{"compound": "reaction AlCl3* → AlCl2* + Cl* on Al-terminated γ-TiAl(110) precovered with 4.4 N(CH3)2 per nm²", "system": "cell cross-section 1.37 nm^2", "method": "rev-vdW-DF2", "remark": "the saddle has no imaginary mode on a rigid slab; the layer rearranges into a higher form than its reference, and a lower one may exist", "Al-Cl distance in the transition state (breaking bond) [Å]": 2.50, "net Bader charge on the adsorbate in the transition state [e]": -0.54, "zero-point correction to the forward barrier [eV]": -0.02}
{"compound": "the reaction AlH(CH3)2Cl* → AlH(CH3)2* + Cl* on Al/Cu-terminated η2-CuAl(001) (axes b < c < a)", "method": "rev-vdW-DF2", "Al-Cl distance in the transition state (breaking bond) [Å]": 3.24, "magnitude of the transition state's imaginary frequency (rigid slab) [cm-1]": 23, "net Bader charge on the adsorbate in the transition state [e]": -1.28, "zero-point correction to the forward barrier [eV]": 0.00}